First-principles data

Task: estimate the optB88-vdW//r²SCAN+rVV10 result for the reaction [C5H14NSi]* + HfCl4 → Cl* + [C5H14NSi]HfCl3* at a full inhibitor layer of (dimethylamino)trimethylsilane (bound by SiMe3(NMe2) → SiC5H14N* + ½ H2; 2.0 per nm²) on W (110), bare (in-plane cell area 1.48 nm²) (remark: not checked against measurements; the top may be a constrained point on the way into the layer).
Answer: E_TS − E(separated reactants) 0.35 eV

Q: What does PBE0-D3(BJ)//ωB97X-D3(BJ) give for the gas-phase dissociative ionization e⁻ + Hf(MeCp)2Me → Hf(MeCp)2 + CH3⁺ + 2 e⁻ (remark: not checked against measurements; a ground state's spin is unsure)?
A: The thermochemical threshold at 0 K is 13.16 eV.

Task: estimate the DFT-LDA result for the polar o-phase of HfO2 (Pca2₁) ((101) film, ε_biax = +1%, homogeneous ferroelectric switching, layer-swapping path (polar to spacer, spacer to polar)) (remark: the same calculation in r2SCAN+rVV10 missed its lab check; real films switch at far lower fields).
Answer: intrinsic E_c from the steepest slope of the path (forward) 21.4 MV/cm and intrinsic coercive field from the maximum slope of the switching path, backward 21.4 MV/cm

Q: What does a collision-limit estimate on CCSD(T)//PBE0-D3(BJ) give for the gas-phase reaction B(NMe2)(OH)2 → B(OH)2 + NMe2 (remark: not checked against measurements)?
A: The log10 k_∞ (s⁻¹), upper bound, 200 °C is -34.5, the log10 k_∞ (s⁻¹), upper bound, 300 °C is -25.1 and the log10 k_∞ (s⁻¹), upper bound, 400 °C is -18.5.

Q: What does B2GP-PLYP-D3(BJ)//ωB97X-D3(BJ) give for the gas-phase dissociative ionization e⁻ + AlMe(NMe2)2 → Al(NMe2)2 + CH3⁺ + 2 e⁻ (remark: not checked against measurements)?
A: The thermochemical threshold at 0 K is 13.31 eV.

Task: estimate the HSE06 hybrid DFT result for zirconium substituting for zinc in SeZn (remark: a further charge may be stable).
Answer: maximum stable charge state 2 e and minimum stable charge state 0.00 e

Q: What does ωB97M-V//r²SCAN+rVV10 give for the reaction O-H* + SiMe3(OMe) → O-SiMe3* + MeOH (first ligand exchange) on amorphous SiO2 with 4.1×10¹⁴ OH/cm² (in-plane supercell area 1.45 nm²) (remark: not checked against measurements; one patch of a glass that a learned potential made)?
A: The E_ads of the unreacted molecule (negative = bound) is -1.09 eV, the reaction energy ΔE, separated reactants → separated products is -0.50 eV, the reaction energy to the adsorbed product state, referenced to the separated reactants, before desorption is -0.88 eV and the desorption energy of the gaseous product is 0.38 eV.

Q: What does r²SCAN on r²SCAN+rVV10 geometries give for a C atom (bonded to H and 2 C; C-C 1.35 to 1.46 Å; the higher in binding energy of 2 such) of gaseous 1-methylcyclopentadiene (MeCpH) (isolated molecule)?
A: The atoms-in-molecules (AIM) charge on C in the ground state is -0.07 e and the QTAIM charge of C in the presence of the core hole, including the hole's charge is -1.20 e.